2H-WSe2 in P63/mmc, O on Se's site next to O on Se's site, 2H polytype, at the measured lattice, charge 0, D3h symmetry
functional: RPBE
O–W separation averaged over 3 neighbouring W atoms around the defect's other O atom: 2.086 Å
⟨d(O–W)⟩ over 3 W neighbors of one of the defect's two O atoms: 2.086 Å